Simulation summary

crystal  symmetry  system  functional  remark  result
NbTa2TiC4  P4/mmm  -  PBEsol  without LO-TO splitting  ω_max(Γ) 690 cm-1
V2Nb4CN5  P3m1  -  SCAN  -  density of states within about 0.4 eV of the Fermi energy 0.327 states/eV per atom
IrMn  Pmma  -  PBEsol+DMFT  not the ground state  maximum long-time d-shell magnetic moment in the paramagnetic phase 0.534 μB; max. instantaneous d moment 2.156 μB; QP mass enhancement 1.502
Ga2BP3  Imm2  -  r2SCAN  -  conduction-band effective mass 0.33 m_0
Cu4CoFeTa2  Cmmm  -  PET-OMat-S (machine-learned potential)  -  Hill shear modulus 46.42 GPa; VRH Young's modulus 128.7 GPa; Voigt-Reuss-Hill Poisson ratio ν_VRH 0.386; speed of sound (longitudinal, polycrystalline) 4.609 km s⁻¹; transverse elastic wave velocity in the polycrystal 1.985 km s⁻¹; θ_D from elastic constants 284.9 K
Nb5Hf  Cmmm  7.5 GPa  r2SCAN  without LO-TO splitting  ω_max(Γ) 221 cm-1
PtGeS  P2_13  -  GAM  -  volume per atom 18.3 A^3/atom
ZnAgPd2  P4/mmm  -  PBEsol  -  density of states within about 0.2 eV of the Fermi energy 0.246 states/eV per atom; mean Fermi velocity ⟨v_F⟩ 9.310 10⁵ m/s; Hill shear modulus 50.70 GPa; VRH Young's modulus 137.5 GPa; second-order elastic constant C11 213.5 GPa; second-order elastic constant C12 114.7 GPa
PbLi2GeSe3S  Cm  -  r2SCAN  doubtful  hole effective mass (harmonic mean over directions) 0.601 m_0
AgCu2RbTeSe  Cm  -  LDA  -  volume per atom 27.6 A^3/atom
CdZnMgO3  P1  -  SOGGA  -  volume per atom 13.1 A^3/atom
Nb2HfC2  R-3m  -  PBEsol  -  ρ_0λ within the basal plane 20.74 10⁻¹⁶ Ω m²; bulk resistivity × MFP, c direction 25.63 10⁻¹⁶ Ω m²; Voigt-Reuss-Hill Poisson ratio ν_VRH 0.261; speed of sound (longitudinal, polycrystalline) 6.551 km s⁻¹; transverse elastic wave velocity in the polycrystal 3.727 km s⁻¹; θ_D from elastic constants 522.4 K